{"compound": "gaseous AlMeF2", "system": "name: difluoro(methyl)aluminium", "method": "ωB97M-V//ωB97X-D3(BJ)", "carbon 2p content of the orbital vacated by vertical electron removal [%]": 65, "fluorine 2p content of the orbital vacated by vertical electron removal [%]": 14, "aluminum 3s content of the orbital vacated by vertical electron removal [%]": 7, "hydrogen 1s content of the orbital vacated by vertical electron removal [%]": 5, "r_rms (ionized orbital, vertical ionization) [angstrom]": 1.5}